- strontium disulfide (space group Pnma): DFT-PBEsol V/N 26.6 Å³/atom